Calculated properties

According to MS2, a neutral Ge vacancy defect (VGe) (next to 1 C) in C3Ge4Si3 (space group #8) (supercell of 30 atoms) (remark: doubtful: the moment doesn't fit the electron count, so bands are partly filled on this k-mesh) has a total magnetic moment per cell of 0.672 Bohr magnetons and a largest atomic spin magnetic moment of 0.183 Bohr magnetons. According to DFT (r2SCAN), Zn substituting for B in NaBTiO4 (space group I-4) (1 in 5) has a total magnetic moment per cell of 1 Bohr magnetons and a largest atomic spin magnetic moment of 0.070 Bohr magnetons. At the TASK level, a Br atom occupying a Cl lattice site (BrCl) (3-fold site) in sodium manganese chloride Na2Mn3Cl8 (space group #166) (1 out of 16) shows a total magnetic moment per cell of 30 Bohr magnetons and a largest atomic spin magnetic moment of 4.637 Bohr magnetons. According to DFT (LDA), a neutral H interstitial in Fr2PdH6 (space group Fm-3m) (36-atom cell) has a total magnetic moment per cell of 1 Bohr magnetons. At the DFT (r2SCAN) level, an I atom occupying a Se lattice site (ISe) (next to 3 Cr and 1 Mn) in manganese chromium aluminum selenide Mn2Cr3AlSe8 (space group #166) (1 out of 16) shows a total magnetic moment per cell of 38.93 Bohr magnetons and a largest atomic spin magnetic moment of 4.414 Bohr magnetons. According to DFT (r2SCAN), a Ca atom occupying a Sc lattice site (CaSc) (site 1 of 2) in scandium titanium oxide Sc2TiO5 (space group #36) (1 out of 12) has a total magnetic moment per cell of 1 Bohr magnetons and a largest atomic spin magnetic moment of 0.484 Bohr magnetons. According to DFT (r2SCAN), Pd substituting for Zn in zinc-blende ZnS (space group F-43m) (1 in 16) has a total magnetic moment per cell of 2 Bohr magnetons and a largest atomic spin magnetic moment of 0.874 Bohr magnetons. At the DFT (r2SCAN) level, a neutral In vacancy defect (VIn) (site 3 of 4) in scandium indium aluminum nitride ScIn4AlN6 (space group #5) (supercell of 36 atoms) shows a total magnetic moment per cell of 3 Bohr magnetons and a largest atomic spin magnetic moment of 0.662 Bohr magnetons. At the rVV10 level, an Al atom occupying a Sn lattice site (AlSn) in Hf2S3Se3Sn (space group #156) (1 out of 4) (remark: doubtful) shows a total magnetic moment per cell of 0.409 Bohr magnetons and a largest atomic spin magnetic moment of 0.024 Bohr magnetons. According to DFT (r2SCAN), a vanadium atom occupying a Te lattice site in TeO3 (tellurium trioxide) (space group #182) (1 out of 12) has a total magnetic moment per cell of 1 Bohr magnetons and a largest atomic spin magnetic moment of 0.143 Bohr magnetons. At the rev-vdW-DF2 level, a Na atom occupying a Si lattice site (NaSi) in γ-nickel orthosilicate (1 out of 8) shows a total magnetic moment per cell of 29 Bohr magnetons and a largest atomic spin magnetic moment of 1.551 Bohr magnetons. According to DFT (r2SCAN), a Rh atom occupying a Zn lattice site (RhZn) in stannite CZTS (1 out of 4) (remark: doubtful: the run may have ended in a false, metastable or unconverged electronic or spin state) has a total magnetic moment per cell of 0.185 Bohr magnetons and a largest atomic spin magnetic moment of 0.112 Bohr magnetons. According to HLE17, a Re atom occupying a Sb lattice site (ReSb) (next to 6 Se) in Sb2Se2Te (space group #160) (1 out of 14) has a total magnetic moment per cell of 2.003 Bohr magnetons and a largest atomic spin magnetic moment of 1.622 Bohr magnetons. At the BEEF-vdW level, Fe substituting for Sn in Sr2SnO4 (space group Cmce) (1 in 4) shows a total magnetic moment per cell of 4 Bohr magnetons and a largest atomic spin magnetic moment of 3.182 Bohr magnetons. At the DFT-PBEsol level, a neutral interstitial O atom (O_{i}) in beryllium lanthanum chromium sulfide BeLa3CrS7 (space group #173) (supercell of 24 atoms) (remark: not the ground state) shows a total magnetic moment per cell of 6 Bohr magnetons and a largest atomic spin magnetic moment of 2.687 Bohr magnetons. At the OFR2 level, Nb substituting for Pt in 1T-PtS2 (space group P-3m1) (1 in 9) shows a total magnetic moment per cell of 0.997 Bohr magnetons and a largest atomic spin magnetic moment of 0.479 Bohr magnetons. At the AM05 level, neutral antisite Ag on the Ga sublattice (AgGa) in AgGaO8Se2 (space group #12) (supercell of 48 atoms) (remark: doubtful: the moment doesn't fit the electron count, so bands are partly filled on this k-mesh) shows a total magnetic moment per cell of 1.885 Bohr magnetons and a largest atomic spin magnetic moment of 0.534 Bohr magnetons. According to DFT (r2SCAN), a neutral Sc vacancy defect (VSc) (site 1 of 2) in ordered Sc0.5Al0.5N (space group #160) (supercell of 32 atoms) has a total magnetic moment per cell of 3 Bohr magnetons and a largest atomic spin magnetic moment of 0.666 Bohr magnetons. At the r2SCAN+D3(BJ)-ATM level, a P atom occupying an O lattice site (PO) (4-fold site) in LiO6ScSi2 clinopyroxene (space group #15) (1 out of 24) shows a total magnetic moment per cell of 1 Bohr magnetons and a largest atomic spin magnetic moment of 0.380 Bohr magnetons. At the DFT (r2SCAN) level, a neutral Zn vacancy defect (VZn) in cesium zinc arsenide CsZnAs (space group #187) (supercell of 36 atoms) (remark: doubtful: the moment doesn't fit the electron count, so bands are partly filled on this k-mesh) shows a total magnetic moment per cell of 1 Bohr magnetons and a largest atomic spin magnetic moment of 0.119 Bohr magnetons. According to r2SCAN+D3(BJ), Co substituting for S (site 2 of 2) in S (space group P32) (1 in 27) has a total magnetic moment per cell of 3 Bohr magnetons and a largest atomic spin magnetic moment of 2.204 Bohr magnetons. At the hybrid DFT (HSE06) level, Pb substituting for In (site 5 of 7) in In7P6Sb (space group Cm) (1 in 21) (remark: doubtful) shows a total magnetic moment per cell of 0.500 Bohr magnetons and a largest atomic spin magnetic moment of 0.083 Bohr magnetons. At the MS0 level, a neutral Na vacancy defect (VNa) (site 3 of 4) in sodium indium sulfide Na5InS4 (space group #11) (supercell of 40 atoms) (remark: doubtful: the moment doesn't fit the electron count, so bands are partly filled on this k-mesh) shows a total magnetic moment per cell of 0.749 Bohr magnetons and a largest atomic spin magnetic moment of 0.057 Bohr magnetons. According to r2SCAN+D4, a neutral Ga vacancy (site 1 of 4) in InGa4NAs4 (space group R3m) (40-atom cell) (remark: doubtful) has a total magnetic moment per cell of 0.192 Bohr magnetons and a largest atomic spin magnetic moment of 0.036 Bohr magnetons.